Simulation summary

At the DFT-PBE level, a neutral As vacancy in ThCr2Si2-type BaPd2As2 (I4/mmm) (25-atom cell, from the pure elements) shows a formation energy E_f of 0.9 eV. According to MACE-MPA-0 (machine-learned potential), a neutral Se-site vacancy (V(Se)) in ordered PbS0.5Se0.5 (R-3m, rhombohedral) (28-atom cell, from the pure elements) has a formation energy E_f of 2.0 eV. According to DFT-PBE, a neutral Zn-site vacancy (V(Zn)) (site 1 of 2) in Mg3CdZn2O6 (Cm, monoclinic) (36-atom cell, from the pure elements) has a formation energy E_f of 5.5 eV. According to DFT-PBEsol, a neutral B-site vacancy (V(B)) (next to 4 N) in B3N2P (P3m1, trigonal) (24-atom cell, from the pure elements) has a formation energy E_f of 2.8 eV. At the PBE+D3(BJ) level, a neutral N interstitial in beta-tin Si (I41/amd) (32-atom cell, from the pure elements) (remark: doubtful: it includes the strain energy of another functional's geometry) shows a formation energy E_f of 0.2 eV. According to SevenNet-0 (machine-learned potential), a neutral Na-site vacancy (V(Na)) (11-fold site) in Na6GeSe (P-6m2, hexagonal) (24-atom cell, from the pure elements) has a formation energy E_f of 0.3 eV. According to DFT-r2SCAN, a neutral O vacancy (site 2 of 2) in MgZnO2 (Cmmm) (32-atom cell, from the pure elements) (remark: doubtful: it includes the strain energy of another functional's geometry) has a formation energy E_f of 5.2 eV. At the MACE-MPA-0 (machine-learned potential) level, a neutral N interstitial in Hf3Zr2N5 (C2/m) (30-atom cell, from the pure elements) shows a formation energy E_f of 2.8 eV. According to DFT-PBEsol, a neutral H interstitial defect (H(i)) in tetragonal tungsten disilicide (27-atom cell, W-rich) has a formation energy E_f of 1.5 eV. At the DFT-PBE level, a neutral N-site vacancy (V(N)) (next to 1 Al and 3 In) in InGaAlN3 (P3m1, trigonal) (36-atom cell, from the pure elements) (remark: doubtful: it includes the strain energy of another functional's geometry) shows a formation energy E_f of 1.6 eV. According to DFT-PBE, a neutral O interstitial defect (O(i)) in wurtzite magnesium telluride (36-atom cell, Mg-rich) has a formation energy E_f of -1.3 eV. According to PET-MAD-S 1.6 (machine-learned potential), a neutral Te-on-Nb antisite in TaNbS2Te2 (P-6m2) (24-atom cell, from the pure elements) (remark: doubtful: it includes the strain energy of another functional's geometry) has a formation energy E_f of 5.2 eV. At the PET-MAD-S 1.6+D3(BJ) (machine-learned potential) level, neutral Al on the Ga site (Al(Ga)) in GaAlAsSb (R3m, rhombohedral) (28-atom cell, from the pure elements) shows a formation energy E_f of -0.2 eV. At the r2SCAN+SOC level, neutral Si on the Ti site (Si(Ti)) (site 3 of 3) in TaTi3Si3Ge (Pmm2, orthorhombic) (32-atom cell, from the pure elements) (remark: doubtful: it includes the strain energy of another functional's geometry) shows a formation energy E_f of 1.7 eV. At the WC level, neutral P on the As site (P(As)) (next to 1 Al and 3 In) in In3Al2PAs4 (Cm, monoclinic) (30-atom cell, from the pure elements) (remark: doubtful: it includes the strain energy of another functional's geometry) shows a formation energy E_f of -0.2 eV. At the SevenNet-0+D3(BJ) (machine-learned potential) level, a neutral Zn-on-Sn antisite in ZnSnO3 (R32) (40-atom cell, from the pure elements) shows a formation energy E_f of 3.7 eV.